Simulation summary

Calculations on the reaction (O)2Al(OiPr)* + H2O → (O)2Al(OH)* + iPrOH (co-reactant's ligand exchange; following O-H* + AlMe2(OiPr) → O-AlMe(OiPr)* + CH4 and then O-H* + O-AlMe(OiPr)* → (O)2Al(OiPr)* + CH4; the grafted Al is bonded to two O, one OH and one Si of the surface) on OH-terminated amorphous SiO₂ (4.1 OH nm⁻²) (simulation cell of area 1.45 nm²) with r²SCAN+rVV10 (remark: one patch of a glass that a learned potential made) yield a highest occupied level of the slab relative to the vacuum level before the reaction of -7.18 eV, a position of the initial slab's lowest empty electronic state relative to E_vac of -1.46 eV and a change in outward dipole moment per cell from the initial surface to the transition state of -0.07 e Å.